First-principles data

crystal; system; method; remark; initial-state O 1s binding-energy shift (relative to its element's mean in the defect-free film) [eV]; initial-state O 1s binding-energy shift (relative to the same atom without the defect) [eV]
amorphous In-Zn-O with In:Zn = 2:1; "O atom (bonded to 3 In and 1 Zn; 2.87 Å from the defect) at an O vacancy (charge +2; the missing O was bonded to 2 In and 2 Zn; nearest metals Zn at 2.1 Å, In at 2.4 Å, Zn at 2.5 Å, In at 2.7 Å and In at 3.2 Å)"; r²SCAN; "not checked against measurements; a learned potential made the glass; without the cell's charged background, about 0.2 eV higher per unit of positive charge; with the core hole its sign may differ"; 0.49; 0.56
amorphous oxide with a metal composition of In:Ga:Zn = 2:3:1; "O atom (bonded to 3 In and 1 Zn; 2.81 Å from the defect) at an O vacancy (charge +2; the missing O was bonded to 2 In, 1 Ga and 1 Zn; nearest metals In at 2.1 Å, Ga at 2.2 Å, In at 2.3 Å, Zn at 2.6 Å and In at 3.2 Å)"; r²SCAN; "not checked against measurements; a learned potential made the glass; without the cell's charged background, about 0.2 eV higher per unit of positive charge; with the core hole its sign may differ"; -0.22; 0.04
amorphous In-Ga-O with In:Ga = 1:5; "O atom (bonded to 3 Ga; 3.38 Å from the defect) at interstitial H (charge -1; as a hydroxyl; nearest metals Ga at 2.3 Å, Ga at 2.5 Å, Ga at 2.6 Å, Ga at 2.7 Å and Ga at 2.7 Å)"; r²SCAN; "not checked against measurements; a learned potential made the glass; metals trap two of the electrons, and in HSE06 such forms are almost never as stable as charge +1; includes a lasting rearrangement of the glass; without the cell's charged background, about 0.2 eV higher per unit of positive charge; with the core hole its sign may differ"; 0.05; -0.17
amorphous Ga-Zn-O with Ga:Zn = 2:1; "O atom (of a hydroxyl; neighbours Ga at 1.84 Å (which has 4 O), Ga at 1.93 Å (5 O); H at 1.008 Å; 1.01 Å from the defect) at interstitial H (charge +1; as a hydroxyl; nearest metals Ga at 2.3 Å, Ga at 2.5 Å, Ga at 2.5 Å, Ga at 2.7 Å and Zn at 2.8 Å)"; r²SCAN; "not checked against measurements; a learned potential made the glass; includes a lasting rearrangement of the glass; without the cell's charged background, about 0.2 eV higher per unit of positive charge; with the core hole its sign may differ"; 0.66; 0.99
amorphous form of Ga2O3; "O atom (bonded to 3 Ga; 2.71 Å from the defect) (the higher in shift of 2 such) at interstitial H (charge -1; as H on metal; nearest metals Ga at 1.6 Å, Ga at 2.3 Å, Ga at 3.0 Å, Ga at 3.1 Å and Ga at 3.2 Å)"; r²SCAN; "not checked against measurements; a learned potential made the glass; usually not the lowest form at this charge; without the cell's charged background, about 0.2 eV higher per unit of positive charge; with the core hole its sign may differ"; -0.08; -0.33